Calculated properties

Formula & Symmetry & System & Theory & Remark & Result \\
\hline
gaseous Si(OMe)3(OtBu) & - & - & PBE0-D3(BJ) & - & shortest Si–O bond distance between the central atom and a ligand 1.618 Å; r_max(Si–O), central atom to ligand 1.628 Å; intrinsic atomic orbital charge on the central Si 1.81 e; q(Si) of the central atom from Bader analysis 3.27 e \\
Si(111), with one CH3 on each top Si atom & - & etch step (*Si)3Si(CH3) + H2O(g) + H2O(g) → (*Si)3Si(OH) + CH4(g) + H2O(g) (H2O replacing CH3, with a second H2O as the proton's relay), 1.15 nm² cell & transition-state theory on HSE06-D3(BJ)//r2SCAN+rVV10 with a ωB97M-V cluster correction & r2SCAN+rVV10 missed its lab check on barriers & log10 of the rate constant in s⁻¹ for reaction from the adsorbed state at 25 °C -49.3; log10 of the rate constant in s⁻¹ for reaction from the adsorbed state at 250 °C -24.7; log10 of the rate constant in s⁻¹ for reaction from the adsorbed state at 600 °C -11.8 \\
CH3C* → CH2C* + H* on Ru(10-15) & - & - & RPBE//rev-vdW-DF2 & - & energy barrier for the surface reaction from the adsorbed initial state 0.37 eV \\
tetragonal (P42/nmc) ZrO2 with Y on 6.25% of the cation sites and F on 3.12% of the anion sites & - & stress-free, one quasi-random Zr30Y2O62F2 cell & r2SCAN+rVV10 & - & effective coordination number of fluorine 3.2; mean F bond length 2.255 Å \\
CuAu-I ordered InGaAs2 & - & Vac_As, In and Ga in alternate (001) planes (the real alloy is mostly random), charge +1, atom: In with 3 As at 2.68 to 2.75 Å and 1 In at 3.04 Å, 2.1 Å from the defect & r2SCAN & the vacancy's electrons may be shared out unevenly & ground-state q_Bader(In) 0.49 e; change in In Bader charge relative to the perfect crystal -0.22 e \\
wurtzite Al0.75Sc0.25N with Hf on 6.25% of the cation sites and compensating vacancies on 2.08% of the cation sites & - & (0001) film at +1% biaxial strain, one quasi-random Al32Sc12Hf3N48 cell & PBEsol & not checked against measurements & ε11^S (static, ⊥ c) 10.16; clamped static relative permittivity along the c axis 17.09 \\
gaseous GeMe3(SiCl3)⁺ & - & doublet, cation of: trimethyl(trichlorosilyl)germane & ωB97X-D3(BJ) & - & center-to-ligand Ge-C separation 1.926 Å; Ge–Si separation 2.655 Å; C–Ge–C angle 118 degrees; smallest C–Ge–Si valence angle 98 degrees; max. bond angle C-Ge-Si 99 degrees \\
yttrium substituted for hafnium in a stack of orthorhombic Hf0.5Zr0.5O2 sandwiched between TiN(111) electrodes with 5.6 extra oxygen atoms per square nanometer & - & 2.9 Å from the electrode's outer plane at interface 1, at a site bonded to 7 O, 6.3×10¹³ per cm² & r2SCAN & one site in one model; the oxide holds a little charge at the Fermi level; only its sign was checked against measurements & electron Schottky barrier shift (positive if the effective work function rises) 0.11 eV \\
gaseous SiH3Br & - & name: bromosilane & PBE0-D3(BJ)//ωB97X-D3(BJ) & - & vertical ionization energy 10.69 eV; adiabatic ionization energy (AIE) 10.46 eV \\
cubic Mo3Si & Pm-3n, No. 223 & Cl_i & PBEsol + defect scattering theory & not checked against measurements; a host atom left its site as it relaxed & residual resistivity increase per at.% of defects, dilute limit 25.1 μΩ cm per at.% \\
hydroxylated α-Al2O3(0001), with 15.3 bridging OH per nm² & - & band of the symmetric C-H stretch of CH3 bonded to Si (3 modes per cell) at the reacting site after the step O-H* + SiMe3Cl → O-SiMe3* + HCl, 1.4 nm² cell & r2SCAN+rVV10 & such values missed their lab check in r2SCAN+rVV10; the product may have lower forms & ν̃_harm of the band's lowest-wavenumber component 2994 cm⁻¹; harmonic frequency ω of the band's highest-frequency mode 3011 cm⁻¹; harmonic vibrational frequency for an electric field normal to the surface 3010 cm⁻¹; harmonic frequency ω as probed by a surface-parallel IR field 3000 cm⁻¹ \\
zinc-blende AlAs & F-43m & interstitial H, charge +1, Cs but nearly C3v symmetry, local vibrational mode: the 2nd highest of 6 & r2SCAN & may lie within the host's longitudinal optical band & deuterium isotopic shift Δν in the harmonic approximation (D substituted for the defect H) -8.5 cm⁻¹; harmonic isotopic frequency ratio ω_H/ωD (D substituted for the H atom of the defect) 1.021 \\